Simulation summary

Formula; Space group; Functional; Result
Nb4Rh5In; P4/mmm; DFT (r2SCAN); "Nb 4d electron count per atom (filled states) 4.1; band center ε_4d − E_F of occupied Nb states -2.51 eV; Rh 4d electron count per atom (filled states) 8.2; band center ε_4d − E_F of occupied Rh states -2.90 eV; In 5s electron count per atom (filled states) 1.0; band center ε_5s − E_F of occupied In states -6.76 eV"
Rb3HTe; Pm-3m; r²SCAN+rVV10; "Rb 4p electron count per atom (filled states) 6.0; mean energy of the filled rubidium 4p states measured from the valence band edge -11.10 eV; H 1s electron count per atom (filled states) 1.7; mean energy of the filled hydrogen 1s states measured from the valence band edge -1.17 eV; Te 5s electron count per atom (filled states) 1.8; mean energy of the filled tellurium 5s states measured from the valence band edge -8.82 eV"
triclinic C13H15Cl2NO2; P-1, no. 2; r²SCAN+rVV10; "N 2p electron count per atom (filled states) 3.4; mean energy of the filled nitrogen 2p states measured from the valence band edge -7.05 eV; Cl 3p electron count per atom (filled states) 5.4; mean energy of the filled chlorine 3p states measured from the valence band edge -2.03 eV"
monoclinic Mg4Ni2Sn5; P2/m, no. 10; DFT (r2SCAN); "Ni 3d electron count per atom (filled states) 9.1; band center ε_3d − E_F of occupied Ni states -1.70 eV; Sn 5s electron count per atom (filled states) 1.7; band center ε_5s − E_F of occupied Sn states -7.23 eV; Sn 5p electron count per atom (filled states) 3.0; band center ε_5p − E_F of occupied Sn states -3.18 eV"
Sc5Ni2As; I4/mcm; DFT (r2SCAN); "As 4p electron count per atom (filled states) 4.1; band center ε_4p − E_F of occupied As states -3.61 eV"
Ni4ZnGa; C2/m; DFT (r2SCAN); "Ga 4p electron count per atom (filled states) 2.6; band center ε_4p − E_F of occupied Ga states -4.48 eV"
monoclinic Ag8Zn2Ga; C2/m, no. 12; DFT (r2SCAN); "Ga 4p electron count per atom (filled states) 2.7; band center ε_4p − E_F of occupied Ga states -3.30 eV"
monoclinic Ba6RhN; C2/m, no. 12; r²SCAN+rVV10; "Ba 5p electron count per atom (filled states) 6.0; band center ε_5p − E_F of occupied Ba states -14.11 eV; Rh 4d electron count per atom (filled states) 9.1; band center ε_4d − E_F of occupied Rh states -1.89 eV; N 2p electron count per atom (filled states) 4.7; band center ε_2p − E_F of occupied N states -1.97 eV"
orthorhombic NbFeP2; Pnma, no. 62; DFT (r2SCAN); "Nb 4d electron count per atom (filled states) 4.4; band center ε_4d − E_F of occupied Nb states -3.36 eV; Fe 3d electron count per atom (filled states) 6.8; band center ε_3d − E_F of occupied Fe states -2.81 eV; P 3p electron count per atom (filled states) 3.6; band center ε_3p − E_F of occupied P states -4.50 eV"
orthorhombic Ca3Ag6Sn5; Immm, no. 71; DFT (r2SCAN); "Ag 4d electron count per atom (filled states) 9.8; band center ε_4d − E_F of occupied Ag states -5.10 eV; Sn 5s electron count per atom (filled states) 1.6; band center ε_5s − E_F of occupied Sn states -7.46 eV; Sn 5p electron count per atom (filled states) 3.4; band center ε_5p − E_F of occupied Sn states -2.55 eV"
CaZrCu2; P4/mmm; DFT (r2SCAN); "Zr 4d electron count per atom (filled states) 3.4; band center ε_4d − E_F of occupied Zr states -2.08 eV; Cu 3d electron count per atom (filled states) 9.7; band center ε_3d − E_F of occupied Cu states -3.25 eV"
Y4PtGe8; Pmm2; DFT (r2SCAN); "Y 4d electron count per atom (filled states) 2.1; band center ε_4d − E_F of occupied Y states -2.52 eV; Pt 5d electron count per atom (filled states) 8.9; band center ε_5d − E_F of occupied Pt states -4.14 eV; Ge 4s electron count per atom (filled states) 1.4; band center ε_4s − E_F of occupied Ge states -8.42 eV"
monoclinic In2GeI8; C2/m, no. 12; r²SCAN+rVV10; "In 5s electron count per atom (filled states) 1.1; mean energy of the filled indium 5s states measured from the valence band edge -6.04 eV; In 5p electron count per atom (filled states) 1.6; Ge 4s electron count per atom (filled states) 2.0; mean energy of the filled germanium 4s states measured from the valence band edge -6.37 eV; Ge 4p electron count per atom (filled states) 1.8"
monoclinic K2Mn(SO4)F3; P2_1/c, no. 14; r²SCAN+U; "K 3p electron count per atom (filled states) 6.0; mean energy of the filled potassium 3p states measured from the valence band edge -11.50 eV; Mn 3d electron count per atom (filled states) 4.8; mean energy of the filled manganese 3d states measured from the valence band edge -3.69 eV; S 3p electron count per atom (filled states) 1.2; mean energy of the filled sulfur 3p states measured from the valence band edge -6.54 eV"
cubic NbIrCuIn; F-43m, no. 216; DFT (r2SCAN); "Nb 4d electron count per atom (filled states) 4.3; mean energy of the filled niobium 4d states measured from the valence band edge -2.68 eV; Ir 5d electron count per atom (filled states) 8.0; mean energy of the filled iridium 5d states measured from the valence band edge -3.07 eV; Cu 3d electron count per atom (filled states) 9.7; mean energy of the filled copper 3d states measured from the valence band edge -3.01 eV"
orthorhombic BaSrCaWO6; P222, no. 16; DFT (r2SCAN); "Ba 5p electron count per atom (filled states) 5.9; mean energy of the filled barium 5p states measured from the valence band edge -10.55 eV; W 5d electron count per atom (filled states) 3.0; mean energy of the filled tungsten 5d states measured from the valence band edge -3.88 eV; O 2p electron count per atom (filled states) 5.1; mean energy of the filled oxygen 2p states measured from the valence band edge -1.81 eV"